Compound, Symmetry, System, Theory, Remark, Result
Zr3Ti3WN7, Cm, -, MACE-MPA-0 (machine-learned potential), without LO-TO splitting, highest zone-center phonon 518 cm⁻¹
ScSbSeSTe, -, "sheet, +2% biaxial strain in its plane", GGA-PBE, -, electron effective mass 0.34 electron masses